Simulation summary

Within r2SCAN meta-GGA, an O atom (bonded to 3 In and 1 Zn; 3.85 Å from the defect) at an O vacancy (charge 0; the missing O was bonded to 2 In, 1 Ga and 1 Zn; nearest metals Ga at 1.6 Å, Zn at 1.7 Å, In at 2.5 Å, In at 3.2 Å and Ga at 3.8 Å) in InGaZnO₄ in a low-density amorphous state at 5.24 g/cm³ (remark: not checked against measurements; a learned potential made the glass; with the core hole its sign may differ) is found to have an initial-state O 1s core-level binding energy shift relative to the O average in the defect-free film of 0.14 eV and an initial-state ΔBE(O 1s) vs. the same atom without the defect of -0.09 eV.